| Formula | Space group | Theory | Lowest optical-branch frequency at the BZ center (negative for an imaginary mode) [cm^-1] |
|---|---|---|---|
| LiLa₂AuO₂Se₂ | P-4m2 | MACE-MPA-0 (machine-learned potential) | 23.86 |